formula & symmetry & method & remark & result \\
\hline
Ba₂SbS₃ & Immm, no. 71 & r2SCAN+rVV10 & - & states at the Fermi level 0.18 per eV per atom \\
GaFeZnO₄ & Imma, no. 74 & HSE06 hybrid DFT & - & computed least direct gap 3.05 eV \\
SrCa7Mn7TiO22 & Cm & HSE06 hybrid DFT & - & sizes of the largest moments within atomic spheres (Mn) 3.20 μB \\
Hf₃Si & Pm3̄m, no. 221 & r2SCAN meta-GGA & - & nearest neighbours (Hf–Hf) 3.01 Å; nearest neighbours (Hf–Si) 3.01 Å \\
Ta₂HfSi & Cmcm, no. 63 & r2SCAN meta-GGA & metallic, and in good metals electrons carry most of the heat & bulk over shear modulus 1.99; longitudinal sound speed 4.82 km/s; transverse sound speed 2.65 km/s; mean sound speed 2.95 km/s; Debye temperature 336 K; minimum lattice thermal conductivity 0.82 W/(m K) \\
ThCaK₂F₈ & I4̄m2, no. 119 & r2SCAN meta-GGA & - & electrons per atom (filled shells, K 3p) 6.0; band centre from the valence band top (filled shells, K 3p) -8.71 eV; electrons per atom (filled shells, Th 6d) 1.1; band centre from the valence band top (filled shells, Th 6d) -2.09 eV; electrons per atom (filled shells, Th 5f) 0.6; band centre from the valence band top (filled shells, Th 5f) -1.14 eV \\
AgRhSr₂ & P2₁/m, no. 11 & r2SCAN meta-GGA & - & interband ε2 (0.5 eV) 35; interband ε2 (0.75 eV) 29; interband ε2 (1 eV) 31; interband ε2 (1.25 eV) 21; interband ε2 (1.5 eV) 20; interband ε2 (2 eV) 14 \\
ZnMg₃₀SrO₃₂ & P4/mmm, no. 123 & r2SCAN meta-GGA & - & mean electron mass 0.37 electron masses \\